First-principles data

Compound & Space group & Method & a-axis length [Å] & Lattice parameter b [Å] & Lattice parameter c [Å] & ρ$_{calc}$ [g/cc] & Mean nearest-neighbour distance [Å] & Smallest interatomic separation [Å] \\
\hline
ZrTiN & Pmn21 & GGA-PBE & 3.176 & 5.203 & 5.200 & 5.916 & 2.152 & 2.100 \\